Computed values

PBEsol gives CoRu₅Sn₆ (C2/m) (-1.2% biaxial strain parallel to (001)) (remark: doubtful) a net spin moment of 0.16 Bohr magnetons per atom.
r²SCAN+rVV10 gives Fe2Se3O12 (P21/c) (remark: not the ground state) a net spin moment of 0.59 Bohr magnetons per atom.
LDA predicts that Ba2FeCoO6 (Fm-3m) has a net spin moment of 0.62 Bohr magnetons per atom.
HSEsol gives BaMnOsO₆ (P312) (-3% biaxial strain parallel to (0001)) a net spin moment of 0.56 Bohr magnetons per atom.
r²SCAN gives Cr4Mg2CAs (P-3m1) a net spin moment of 1.44 Bohr magnetons per atom.
r²SCAN predicts that Ni2In-type MnFeGe (P6₃/mmc) (uniaxial [11̄00] strain of +3%) has a net spin moment of 1.77 Bohr magnetons per atom.
PBEsol gives LiUO₃ (R3̄c) a net spin moment of 0.20 Bohr magnetons per atom.
r²SCAN predicts that Mn₂Al₃Ga₃ (C222) (-1.2% biaxial strain parallel to (001)) has a net spin moment of 0.49 Bohr magnetons per atom.